First-principles data

According to PBE0, Al substituting for Zn in MnZnS2 [Cm] (1 in 8) (remark: doubtful) has a largest spin moment on one atom of 4.402 μB.
At the DFT (PBEsol) level, the (0001) surface of β-Si3N4 [P63/m] (7.3 Å film) shows an ionization potential of 5.82 eV.
According to PBE+D3, the neutral Te vacancy (VTe) in ordered HgSe0.5Te0.5 [R3m, rhombohedral] (28-atom supercell, elemental reference states) has a formation energy of 1.49 eV.
At the r2SCAN meta-GGA level, C11b NbSi2(100) surface (4.9 Å thick film) shows a work function of 4.32 eV. Measurements on NbSi2 (P6222) find a work function of 4.2 eV.
At the DFT (PBEsol) level, NaLiSi4N6 [Cm, monoclinic] shows a formation energy of -1.22 eV/atom.
According to LAK, W3MoSe4Te4 [Pmm2, orthorhombic] has a calculated widest gap near the Fermi level of 0.890 eV and a calculated gap between filled and empty levels of 0.890 eV.
According to PBE+D3(BJ), a 2D form of InGaSe3 [R3m, rhombohedral] (3 ML) (remark: doubtful) has a work function of 6.15 eV.
At the DFT (PBEsol) level, a neutral As vacancy (site 5 of 5) in Ba7Ga4As9 [Pmmn] (40-atom cell) shows a density of states within about 0.4 eV of the Fermi level of 0.121 states/eV per atom.
At the rSCAN level, polar orthorhombic ZrO2(100) surface (5.3 Å thick film) (remark: doubtful: it includes the strain energy of another functional's geometry) shows a surface energy of 1.34 J/m2. When ZrO2 (amorphous) is measured, the mean surface energy is 0.7 J/m² (surface enthalpy, derived from experimental data).
At the DFT (PBEsol) level, the (111) surface of fluorite-type CoSi2 [Fm-3m] (15.3 Å film) shows a work function of 5.13 eV. Experimentally, CoSi2 (Fm-3m) has a work function of 4.55 eV (polycrystal).
According to HSE06@PBE, AgHF2(11-20) surface [R-3m, rhombohedral] (3.7 Å thick film) has a calculated smallest direct gap of 4.520 eV.
According to HSE06 hybrid DFT, a slab model of the (110) surface of SnPtTe4 (~11 Å slab cut parallel to the {100} planes of the cubic parent structure) has a calculated smallest direct gap of 0.466 eV.
At the DFT (PBEsol) level, the neutral Cu vacancy (VCu) (12-fold site) in Cu2Sb [P4/nmm, tetragonal] (calculated in a cell of 24 atoms) shows a density of states within about 0.4 eV of the Fermi level of 0.327 states/eV per atom.
At the DFT-LDA level, Si2N2O(110) surface [Cmc21, orthorhombic] (9.3 Å thick film) shows an electron affinity of 3.34 eV.
According to RPBE, the (110) surface of NaAgO [F-43m] (5.9 Å film) has an ionization potential of 3.55 eV.
At the SevenNet-l3i5 (machine-learned potential) level, HgZn7Se7S [Pm] shows a formation energy of -0.64 eV/atom.